First-principles data

Ruddlesden-Popper distrontium titanate, +3% uniaxial deformation along [110] by GLLB-SC (remark: doubtful) -> hole effective mass (harmonic mean over directions) 2.181 m₀
Li2SrNb2O7 [I4/mmm, no. 139] by GGA-PBEsol -> hole effective mass (harmonic mean over directions) 1.578 m₀
chromous oxide [P4_2/mmc, no. 131], (001) plane strained biaxially by -2.4%, remaining dimensions unchanged by r2SCAN meta-GGA (remark: doubtful) -> hole effective mass (harmonic mean over directions) 3.447 m₀
NaNbS2 [P-6m2, no. 187], -3% (0001) biaxial strain by r2SCAN meta-GGA (remark: doubtful) -> hole effective mass (harmonic mean over directions) 0.725 m₀
Mg2Ta2O7 [C2/m] by AK13 -> hole effective mass (harmonic mean over directions) 1.857 m₀
SnSeO [P3_1, no. 144], +0.5% (0001) biaxial strain by r2SCAN meta-GGA -> hole effective mass (harmonic mean over directions) 1.377 m₀, strain energy 0.048 meV/atom, mean biaxial stress (tension positive) 0.171 GPa
3R-molybdenum(IV) selenide, -1% uniaxial deformation along [0001] by r²SCAN+D3(BJ) -> hole effective mass (harmonic mean over directions) 0.850 m₀, strain energy 0.417 meV/atom, σ_uniaxial (tensile > 0) -0.498 GPa; vs experimental value: MoSe2 (phase not stated): hole mass = 0.67 m_e (monolayer, spin-resolved, lighter of two spin-split valence bands)
KBrI6 [R-3m, no. 166] by r2SCAN meta-GGA -> hole effective mass (harmonic mean over directions) 1.752 m₀